Simulation summary

r2SCAN+U gives LiMn3O6 (#12) a magnetic moment of 0.00 μB per atom.